Crystal & Space group & System & Functional & 50% quantile of the κL-weighted phonon frequency distribution [1/cm] & 90% quantile of the κL-weighted phonon frequency distribution [1/cm] \\
\hline
BN & P-6m2 & 300 K & r2SCAN+rVV10 & 253 & 706 \\
AlIn3P4 & P-43m & 300 K & DFT-r2SCAN & 50 & 75 \\
CoMgSiO4 olivine & - & 600 K & r2SCAN+U & 86 & 268 \\
MgPSe2S & C2/m & 300 K & r2SCAN+rVV10 & 42 & 77 \\
Li3NaGeO4 & I4_1/a & 300 K & DFT-r2SCAN & 50 & 127 \\
SnGa2MgN4 & I-42m & 600 K & DFT-r2SCAN & 81 & 164 \\
Pd2CaSr7O12 & R32 & 300 K & DFT-r2SCAN & 59 & 148 \\
PtCu2Er2Ba3O10 & C2/m & 300 K & DFT-r2SCAN & 48 & 150 \\
PdZn2O4 & Imma & 300 K & DFT-r2SCAN & 56 & 178 \\
ZnSr2S3 & Pnma & 600 K & DFT-r2SCAN & 50 & 127 \\
Ba2SiO4 & P2_1/m & 300 K & DFT-r2SCAN & 40 & 233 \\
TaCr2 & Fd-3m & at 600 K & DFT-r2SCAN & 68 & 279 \\